First-principles data

formula  system  theory  Si-O distance at the transition state (a bond that the reaction forms) [Å]  O-H distance at the transition state (a bond that the reaction forms) [Å]  oxygen–hydrogen separation in the transition state for the bond that breaks [Å]  silicon–oxygen separation in the transition state for the bond that breaks [Å]
α-cristobalite SiO2(101) with 4.9 single silanols per nm²  etch step (*O)Si(CH3)3 + H2O(g) → *OH + Si(CH3)3(OH)(g) (H2O breaking the last Si-O back bond), 1.63 nm² cell  r²SCAN+rVV10  1.90  1.52  1.02  2.04